At the HSE06 on r2SCAN geometries level, a Ga atom (bonded to 4 O; 3.45 Å from the defect) at an O vacancy (charge +2; the missing O was bonded to 2 In and 2 Zn; nearest metals Zn at 2.2 Å, In at 2.4 Å, In at 2.5 Å, Zn at 2.7 Å and Ga at 3.4 Å) in non-crystalline In–Ga–Zn oxide with [In]:[Ga]:[Zn] = 3:1:1 (remark: such values missed their lab check; a learned potential made the glass; the sign means little, as η is near 1) shows a ⁷¹Ga quadrupole coupling constant (C_Q) of 23.5 MHz. According to LAK on r2SCAN geometries, an O atom (bonded to 1 In and 3 Zn at 1.92 to 2.12 Å) in InGaZnO₄ quenched into the amorphous state at 3 K ps⁻¹ (defect-free, quenched sample 4) (remark: such values missed their lab check; a learned potential made the glass) has a ¹⁷O NMR quadrupolar coupling parameter C_Q of 3.06 MHz. According to G₀W₀@r2SCAN + r2SCAN relaxation energies, the Nᵢ defect in sapphire (Al₂O₃) (remark: a lower state may be missing; the host's gap may be too narrow; not converged with the cell's size; not checked against measurements) has a charge-state transition level (-/0) referenced to the VBM of 4.51 eV. At the r2SCAN-D4//PBE0-D3(BJ) level, the gas-phase reaction GeF4 + H2O → GeF3(OH) + HF (remark: not checked against measurements; the barrier from the reactants' complex may be much higher) shows a one-step activation enthalpy at 298 K relative to the separated reactants of 34.6 kJ/mol. At the rev-vdW-DF2//r2SCAN+rVV10 level, dimethylbis(methylcyclopentadienyl)hafnium adsorbed on a full inhibitor layer of (dimethylamino)trimethylsilane (bound by SiMe3(NMe2) + H* → SiC3H9* + C2H7N; 2.8 per nm²) on amorphous SiO₂ with 4.1×10¹⁴ OH/cm² (1.45 nm² cell) (remark: not checked against measurements; one patch of a glass that a learned potential made; the slab has a lower form) shows an E_ads of the molecule (negative = bound) of -0.59 eV. According to r2SCAN-D4//ωB97X-D3(BJ), the reactant complex of the gas-phase protolysis Ir(acac)(cod) + N2H4 → Ir(NH2NH)(cod) + Hacac (singlet; Hacac: acetylacetone (enol), acac: acetylacetonate, cod: 1,5-cyclooctadiene) (remark: not checked against measurements) has a H − H(separated reactants) at 298 K of -19.9 kJ/mol. At the scalar-relativistic Hartree-Fock level, a pair of neutral Zr and I atoms in vacuum (lowest electronic state found, relative to the separate atoms) (remark: not checked against measurements) shows a potential energy of interaction with the atoms 0.35 Å apart of 8323.5 eV, a potential energy of interaction with the atoms 0.4 Å apart of 5712.0 eV, a potential energy of interaction with the atoms 0.45 Å apart of 4096.8 eV, a potential energy of interaction with the atoms 0.5 Å apart of 3048.3 eV, a potential energy of interaction with the atoms 0.6 Å apart of 1772.1 eV and a potential energy of interaction with the atoms 0.7 Å apart of 1042.8 eV. At the HSE06 (partly with r2SCAN force constants) + T-matrix and Boltzmann transport level, the Cl_C defect in diamond (C) (charge +2, 1 unpaired electron, no free-carrier scattering, 1e20 defects/cm³) (remark: the same calculation in r2SCAN missed its lab check on dopants that give free carriers; leaves out scattering by the defect's spin or reorientation; from a small supercell, whose images affect the defect strongly; the force constants are rough) shows a lattice thermal conductivity κL at 200 K of 1090 W m-1 K-1, a lattice thermal conductivity κL at 400 K of 488 W m-1 K-1 and a lattice thermal conductivity κL at 600 K of 422 W m-1 K-1. According to r²SCAN, the Hᵢ defect in cubic NbC (Fm-3m) (most stable site, H next to 1 C) has a shortest H-C interatomic distance of 1.12 Å and a separation of the hydrogen atom from the closest ideal H-neighboring carbon lattice site of 1.06 Å. According to ωB97M-V//ωB97X-D3(BJ), the gas-phase dissociation MoO2(OMe)⁺ → MoO2⁺ + OCH3 (remark: not checked against measurements) has a dissociation energy at 0 K of 4.30 eV. At the r2SCAN+rVV10 level, a neutral Bi atom on Si's site in unpassivated, adsorbate-free Si(001) surface, 2×1 (2.36 nm² cell) shows a mean bond distance from Bi in the top atomic layer to neighbouring host atoms of 2.72 Å, an average bond distance ⟨r⟩ to the surrounding host atoms for Bi in the second atomic plane of 2.68 Å, a mean length of the Bi atom's bonds to the host (in the third atomic layer (between the dimer rows)) of 2.66 Å, a mean length of the Bi atom's bonds to the host (in the third atomic layer (under a dimer row)) of 2.84 Å, a mean length of the Bi atom's bonds to the host (in the fourth atomic layer (between the dimer rows)) of 2.65 Å and a mean length of the Bi atom's bonds to the host (in the fourth atomic layer (under a dimer row)) of 2.65 Å. According to HISS, self-trapped holes (peroxide, charge state +2) in amorphous In-Zn-O (In:Zn = 5:1) (on atoms within a few Å of an O site at the top of the valence band, originally bonded to Zn at 1.97 Å, Zn at 1.99 Å, In at 2.11 Å, In at 2.28 Å) (remark: a learned potential made the glass; not checked against measurements, and a related check on crystals missed; one site in one model) has a charge-state transition level (0/2+) under the CBM of 1.33 eV and a charge-state transition level (0/2+) referenced to the VBM of 1.31 eV. At the r2SCAN with half a core hole level, an O atom (neighbours Zn at 2.00 Å (which has 4 O), Zn at 2.19 Å (5 O), In at 2.19 Å (6 O), In at 2.21 Å (6 O)) in non-crystalline In–Ga–Zn oxide with [In]:[Ga]:[Zn] = 5:1:6 (defect-free, quenched sample 3, 1 eV broadening, energy scale calibrated to ZnO's measured peak) (remark: not checked against measurements; a learned potential made the glass) shows an O K-edge XANES peak height (absolute cross section, peak 1 of 2) of 0.79 Mb and a σ_peak (O K-edge, 2nd of 2 peaks) of 1.43 Mb. According to rev-vdW-DF2, the reaction Ru(EtCp)(dmpd)* + O* → Ru(CH3C(CH2)CC(CH2)CH3)(EtCp)* + OH* on Ru(10-11) (dmpd: 2,4-dimethylpentadienyl) (remark: this method missed its lab check) has a reaction barrier referenced to the separately adsorbed reactants of 1.72 eV. According to r²SCAN, Ge (Fd-3m) (under a constant hydrostatic pressure of 4 GPa, in shear on (111) along [11-2], other stresses relaxed, stress and strain counted from the hydrostatic state) has a strain enthalpy at 21% shear strain of 109.3 meV per atom, a strain enthalpy at 24.5% shear strain of 138.5 meV per atom, a strain enthalpy at 28% shear strain of 168.0 meV per atom, a strain enthalpy at 31.5% shear strain of 196.9 meV per atom and a strain enthalpy at 35% shear strain of 225.6 meV per atom. According to ωB97M-V//PBE0-D3(BJ), the gas-phase reaction MgCp(iBu) → MgCp + iBu (remark: not checked against measurements) has a BDE at 298 K of 265.8 kJ/mol, a free energy change ΔG for the reaction at 298 K, 1 bar of 216 kJ/mol, a free energy change ΔG for the reaction at 500 K, 1 bar of 179 kJ/mol and a free energy change ΔG for the reaction at 700 K, 1 bar of 142 kJ/mol. According to r2SCAN+rVV10, an adatom of Ti on free-standing monolayer SnO (remark: the same atoms are lower as another defect; not checked against measurements) has a binding energy of the free neutral atom to the sheet (positive if bound) of 2.88 eV. According to LDA, polar orthorhombic (Pca21) HfO2 with Ti on 6.25% of the cation sites ((111) film at -1% biaxial strain, one quasi-random Hf30Ti2O64 cell, uniform polarization reversal through the tetragonal structure) (remark: not checked against measurements; the tetragonal structure is distorted) has a polarization switching barrier of 80.2 meV per formula unit, an energy difference between the reversed and initial states at fixed dopant positions of 0.3 meV per formula unit and a spontaneous polarization Ps (half the switched charge along c) of 59.7 μC/cm2. At the RPBE//r2SCAN+rVV10 level, the removal of one surface atom as PtBr2(g) on clean Pt(111) surface after uptake of 15.0 Br atoms/nm² (0.80 nm² cell) (remark: not checked against measurements; a rebuilt layer, which a real surface needn't reach; an upper bound) shows an energy required for removal at the least strongly held site found, any ligands being taken from the surface of 0.78 eV. At the r²SCAN level, a Zn atom (with a share of the trapped electrons; neighbours O at 1.97, 2.02 and 2.18 Å; nearest metal Zn at 2.45 Å; 1.6 Å from the defect) at an O vacancy holding one H (charge -1; as H on metal; the missing O was bonded to 1 Ga and 3 Zn; nearest metals Zn at 1.5 Å, Zn at 1.6 Å, Zn at 1.8 Å, Zn at 2.0 Å and Zn at 3.3 Å) in amorphous gallium-zinc oxide (1:2 Ga:Zn) (remark: not checked against measurements; a learned potential made the glass; metals trap two of the electrons, and in HSE06 such forms are almost never as stable as charge +1; without the cell's charged background, about 0.2 eV higher per unit of positive charge; with the core hole its sign may differ) shows an initial-state Zn 1s core-level shift (CLS) from the mean Zn binding energy in the defect-free film of 0.90 eV and a Zn 1s BE shift (initial state only, same atom, defective minus pristine) of 1.06 eV. At the r²SCAN level, substitutional Si on the Cu sublattice at the Σ5 (310)/[001] STGB in θ-CuAl₂ (one solute atom per 0.91 nm²) (remark: not checked against measurements) shows a solute-induced change in the work of separation per solute atom in the Rice-Wang model, lowest-energy site on either fracture surface (negative = embrittling) of -0.96 eV, a W_sep(segregated) − W_sep(clean), solute at the lowest-energy site on either fracture surface of -0.17 J/m2 and a surface binding energy of the solute with respect to a substitutional site in bulk CuAl₂, most stable site on either fracture surface, negative for binding of -0.99 eV. According to RPBE + defect scattering theory, off-center C_Pd in cubic AlPd (P2₁3) (remark: not checked against measurements) has a dρ_0/dc (c → 0) of 52.2 μΩ cm per at.%. According to r2SCAN+rVV10, Sr in place of Hf at the 180° domain wall on (100) in polar orthorhombic (Pca21) HfO2 (with the tetragonal pattern kept and the polar layers in register, charge -2, defect at (0, 0, 0) of the non-polar parent's cell, one defect per 51 Å² of wall) (remark: not checked against measurements; uncorrected for its images' field, which can attract the wall) has an abs(ΔE) between the two domains of 0.009 eV. According to ωB97M-V//ωB97X-D3(BJ), the gas-phase dissociation SnCl3(SMe)⁻ → SnCl2(SMe)⁻ + Cl (remark: not checked against measurements) has a dissociation energy at 0 K of 2.07 eV. According to transition-state theory on HSE06-D3(BJ)//r2SCAN+rVV10, the reaction OH* + aniline → NHPh* + H2O on OH/4H-SiC(0001) (one OH on every first-layer Si) (0.98 nm² cell, gas at 10 Pa) (remark: r2SCAN+rVV10 missed its lab check on sticking probabilities; a higher saddle may lie on the way; an unconfirmed saddle; on the hexagonally stacked one of this polytype's two terraces; with estimated vibrations) has an Arrhenius parameter Ea for the rate constant from the adsorbed state at 250 °C of 3.26 eV, a log10 k_fwd (k_fwd in s⁻¹, adsorbed reactant) at 250 °C of -18.7, a log10(k_rev/s⁻¹) at 250 °C of -6.1 and a log10 of the reactive sticking probability at 250 °C of -30.6. According to transition-state theory on rev-vdW-DF2//r2SCAN+rVV10, the reaction [C8H17S]* + MoCl5 → Cl* + [C8H17S]MoCl4* at a full inhibitor layer of 1-octanethiol (bound by OctSH → C8H17S* + ½ H2; 5.9 per nm²), less one molecule per cell, on bare Mo(110) slab (1.54 nm² cell, gas at 10 Pa) (remark: not checked against measurements; each molecule is taken to wait as the bound ion; from a constrained structure, not a true saddle; the adsorbed precursor is ionized, so this holds only at about one per cell; the rate leaves out the wait in a deeper state, so may be far too fast; the reference layer relaxed to a lower form; the top may be a constrained point on the way into the layer; with estimated vibrations) has an Arrhenius parameter Ea for the rate constant from the adsorbed state at 400 °C of 1.24 eV and a log10 k_fwd (k_fwd in s⁻¹, adsorbed reactant) at 400 °C of 2.9. At the r2SCAN+rVV10 level, the reaction Sn* + F* + HCl(g) → SnCl* + HF(g) at a top Sn atom (originally bonded to 6 F) on SnF₄(001) surface (1.65 nm² cell) (remark: not checked against measurements) shows a ligand uptake energy (negative = exothermic) of -0.29 eV. At the LAK on r2SCAN geometries level, an In atom (bonded to 5 O; 2.78 Å from the defect) at interstitial H (charge -1; as a hydroxyl; nearest metals In at 2.6 Å, In at 2.6 Å, In at 2.8 Å, Zn at 3.1 Å and In at 3.2 Å) in amorphous In-Ga-Zn oxide (In:Ga:Zn = 2:2:1) (remark: such values missed their lab check, which had only other elements; a learned potential made the glass; metals trap two of the electrons, and in HSE06 such forms are almost never as stable as charge +1; includes a lasting rearrangement of the glass) shows a ¹¹⁵In C_Q of 71 MHz. At the scalar-relativistic r2SCAN level, an isolated pair of neutral He and Pd atoms (lowest electronic state found, spin-unrestricted) shows a total spin squared ⟨S²⟩ at an interatomic distance of 1.3 Å of 0.00, a total spin squared ⟨S²⟩ at an interatomic distance of 1.4 Å of 0.00, a total spin squared ⟨S²⟩ at an interatomic distance of 1.5 Å of 0.00, a total spin squared ⟨S²⟩ at an interatomic distance of 1.6 Å of 0.00, a total spin squared ⟨S²⟩ at an interatomic distance of 1.8 Å of 0.00 and a total spin squared ⟨S²⟩ at an interatomic distance of 2 Å of 0.00. According to r2SCAN with semicore states, an O atom (bonded to 2 In and 2 Zn at 1.96 to 2.18 Å) in non-crystalline In–Ga–Zn oxide with [In]:[Ga]:[Zn] = 2:1:3 (defect-free, quenched sample 2) (remark: such values missed their lab check; a learned potential made the glass) has a ¹⁷O NMR quadrupolar coupling parameter C_Q of -3.19 MHz. According to r2SCAN-D4//ωB97X-D3(BJ), gaseous SiH2MeCl (name: chloro(methyl)silane) (remark: this method's mean absolute error is over its lab check's limit; the ion is at best metastable) has an adiabatic electron affinity (EA_a) of -0.38 eV. According to RPBE//rev-vdW-DF2, the dissociation of adsorbed CHCC into adsorbed CCC and H on Ni(111) (remark: not checked against measurements) has a ΔrE for separately adsorbed species of 0.49 eV.